DFT (r2SCAN) gives BaPd6Ga12 in R-3m a number of 4p electrons per gallium atom in filled states of 2.1 and an occupied Ga 4p band center relative to the Fermi level of -3.79 eV.
DFT (r2SCAN) gives Pd6 Sn1 Ta1 in P4/mmm, no. 123 a number of 5p electrons per tin atom in filled states of 2.6 and an occupied Sn 5p band center relative to the Fermi level of -4.29 eV.
r2SCAN+rVV10 gives As1 Cl8 H2 Tl1 in P-1, no. 2 a number of 1s electrons per hydrogen atom in filled states of 0.5, a centroid of the occupied H 1s PDOS (E_VBM = 0) of -5.68 eV, a number of 3p electrons per chlorine atom in filled states of 5.3 and a centroid of the occupied Cl 3p PDOS (E_VBM = 0) of -2.05 eV.
DFT (r2SCAN) gives Ca1 La3 Sn12 in P4/mmm, no. 123 a number of 5d electrons per lanthanum atom in filled states of 2.4, an occupied La 5d band center relative to the Fermi level of -2.97 eV, a number of 4f electrons per lanthanum atom in filled states of 0.2, an occupied La 4f band center relative to the Fermi level of -1.24 eV, a number of 5s electrons per tin atom in filled states of 1.5 and an occupied Sn 5s band center relative to the Fermi level of -7.06 eV.
DFT (r2SCAN) predicts that Li8PoO6 in R-3 has a number of 6p electrons per polonium atom in filled states of 1.8, a centroid of the occupied Po 6p PDOS (E_VBM = 0) of -4.87 eV, a number of 2p electrons per oxygen atom in filled states of 5.3 and a centroid of the occupied O 2p PDOS (E_VBM = 0) of -2.49 eV.
r2SCAN+rVV10 gives CuC10N2H6I4Cl2 in P-1, no. 2 a number of 3d electrons per copper atom in filled states of 9.3, a centroid of the occupied Cu 3d PDOS (E_VBM = 0) of -2.49 eV, a number of 2p electrons per carbon atom in filled states of 2.7, a centroid of the occupied C 2p PDOS (E_VBM = 0) of -5.38 eV, a number of 2p electrons per nitrogen atom in filled states of 3.4 and a centroid of the occupied N 2p PDOS (E_VBM = 0) of -5.44 eV.
DFT (r2SCAN) gives Sr5Pa3O12 in P-62m a number of 6d electrons per protactinium atom in filled states of 1.6, an occupied Pa 6d band center relative to the Fermi level of -6.27 eV, a number of 5f electrons per protactinium atom in filled states of 1.6, an occupied Pa 5f band center relative to the Fermi level of -4.25 eV, a number of 2p electrons per oxygen atom in filled states of 4.9 and an occupied O 2p band center relative to the Fermi level of -5.32 eV.
DFT (r2SCAN) gives Ge1 Ir2 La5 in I4/mcm, no. 140 a number of 4s electrons per germanium atom in filled states of 1.4, an occupied Ge 4s band center relative to the Fermi level of -7.89 eV, a number of 4p electrons per germanium atom in filled states of 3.1 and an occupied Ge 4p band center relative to the Fermi level of -1.65 eV.
r2SCAN+rVV10 gives Ba3ScSb3 in P21/c a number of 5p electrons per antimony atom in filled states of 4.7 and a centroid of the occupied Sb 5p PDOS (E_VBM = 0) of -0.95 eV.
DFT (r2SCAN) gives As1 Pd1 Se1 in P21/c, no. 14 a number of 4p electrons per selenium atom in filled states of 4.3 and an occupied Se 4p band center relative to the Fermi level of -3.98 eV.
DFT (r2SCAN) gives Rb2PaF7 in C2/c a number of 4p electrons per rubidium atom in filled states of 6.0, a centroid of the occupied Rb 4p PDOS (E_VBM = 0) of -6.52 eV, a number of 6d electrons per protactinium atom in filled states of 1.3, a centroid of the occupied Pa 6d PDOS (E_VBM = 0) of -2.64 eV, a number of 5f electrons per protactinium atom in filled states of 1.3 and a centroid of the occupied Pa 5f PDOS (E_VBM = 0) of -1.57 eV.
DFT (r2SCAN) gives Cu4 Mg1 Pd7 in P-1, no. 2 a number of 4d electrons per palladium atom in filled states of 9.5, an occupied Pd 4d band center relative to the Fermi level of -2.59 eV, a number of 3d electrons per copper atom in filled states of 9.8 and an occupied Cu 3d band center relative to the Fermi level of -2.16 eV.